DFT results

formula & symmetry & functional & calculated band gap [eV] \\
\hline
K2SeBr4 & No. 139 & HSE06 hybrid DFT & 2.8 \\
Cs3BrCl2 & No. 164 & r²SCAN+rVV10 & 5.1 \\
Hf2TiPt4Sb4 & No. 121 & r2SCAN meta-GGA & 0.9 \\
CeEuAl2O6 & Imm2 & HSE06 hybrid DFT & 0.2 \\
Mg4IrGe & No. 15 & r2SCAN meta-GGA & 0.0 \\
Fe2Si2O7 & P21/c & HSE06 hybrid DFT & 4.2 \\
C28H22Br4O4 & No. 2 & HSE06 hybrid DFT & 1.3 \\
Fr3MoF7 & No. 127 & r²SCAN+U & 2.0 \\
RaCuAmS3 & No. 63 & HSE06 hybrid DFT & 1.2 \\
KSbH2Br8 & No. 2 & HSE06 hybrid DFT & 1.9 \\
Cs3Rb2KAs2 & P3m1 & HSE06 hybrid DFT & 0.5 \\
Ru5Ir3 & No. 65 & r2SCAN meta-GGA & 0.0 \\
AlSeBr7 & No. 7 & HSE06 hybrid DFT & 3.1 \\
MgCuAuAl & No. 216 & r2SCAN meta-GGA & 0.0 \\
C9H24Al2N2 & P2/c & HSE06 hybrid DFT & 6.3 \\
LaFe4Ga8 & No. 139 & r2SCAN meta-GGA & 0.0 \\
Ti4Ta4Mo3 & No. 12 & r2SCAN meta-GGA & 0.0 \\
EuCm3(PO4)4 & Cm & HSE06 hybrid DFT & 2.9 \\
Na3Rh2USe6 & No. 12 & HSE06 hybrid DFT & 0.4 \\
SrSnTe2 & No. 123 & HSE06 hybrid DFT & 0.7 \\
BSeF & P3m1 & r²SCAN+rVV10 & 3.5 \\
Cs2UI4Cl2 & C2/m & HSE06 hybrid DFT & 2.5 \\
Au2SbTe2 & No. 164 & r²SCAN+rVV10 & 0.0 \\
AuNb2S4 & No. 156 & r²SCAN+rVV10 & 0.0 \\